Crystal & Case & Method & Remark & Result \\
\hline
interstitial indium near the interface between amorphous Al2O3 and the underlying amorphous InGa3Zn2O8 & 4.9 Å into the amorphous Al2O3 from interface 2, bonded to 5 O at charge +3, bonded to 2 O at charge +1 & hybrid DFT (HSE06) & one site in one model; one charge is only metastable; includes a wider rearrangement of the stack; the defect moves or rebonds away from this site; this method missed its lab check & thermodynamic transition level ε(+3/+2) relative to the valence band maximum of amorphous InGa3Zn2O8 3.18 eV; EC − Et (+3/+2, a-InGa3Zn2O8) -0.32 eV; thermodynamic transition level ε(+3/+2) relative to the valence band maximum of amorphous Al2O3 2.89 eV; EC − Et (+3/+2, a-Al2O3) 2.54 eV; thermodynamic transition level ε(+3/+1) relative to the valence band maximum of amorphous InGa3Zn2O8 3.06 eV; EC − Et (+3/+1, a-InGa3Zn2O8) -0.20 eV \\
O-site N near the a-HfO2/a-InGa3Zn2O8 interface & 0.6 Å into the amorphous InGa3Zn2O8 from interface 1 & TASK & one site in one model; a metastable level in HSE06; the glass itself may hold the carrier; includes a wider rearrangement of the stack; the same calculation in HSE06 missed its lab check & thermodynamic transition level ε(+1/0) relative to the valence band maximum of amorphous InGa3Zn2O8 1.96 eV \\